## product complex for the gas-phase ligand-exchange reaction Ti(CH₃)Cl₃ + AlI₃ → Ti(CH₃)Cl₂I + AlClI₂, 2S+1 = 1
ωB97X-D3(BJ) results
Ti-Cl distance (bond that the reaction breaks): 2.50 Å
Ti-Cl Mayer bond order (bond that the reaction breaks): 0.57
Al-I distance (bond that the reaction breaks): 4.60 Å
Al-I Mayer bond order (bond that the reaction breaks): 0.00
Ti-I distance (bond that the reaction forms): 2.49 Å
Ti-I Mayer bond order (bond that the reaction forms): 1.35

## the product complex of the gas-phase ligand exchange Ti(CH3)Cl3 + Zn(C2H5)2 → Ti(C2H5)(CH3)Cl2 + Zn(C2H5)Cl, singlet
ωB97X-D3(BJ) results
Ti-Cl distance (bond that the reaction breaks): 2.49 Å
Ti-Cl Mayer bond order (bond that the reaction breaks): 0.57
Zn-C distance (bond that the reaction breaks): 4.60 Å
Zn-C Mayer bond order (bond that the reaction breaks): 0.00
Ti-C distance (bond that the reaction forms): 2.04 Å
Ti-C Mayer bond order (bond that the reaction forms): 1.13

## protonolysis reaction Ti(OH)₃Cl(g) + H₂O(g) → Ti(OH)₄(g) + HCl(g)
ωB97X-D3(BJ) results
Ti-Cl distance (reacting bond in the first reactant): 2.22 Å
Ti-Cl Mayer bond order (reacting bond in the first reactant): 1.00
Hirshfeld charge on the Ti in the first reactant: 0.64 e
H-O distance (reacting bond in the second reactant): 0.96 Å
H-O Mayer bond order (reacting bond in the second reactant): 1.00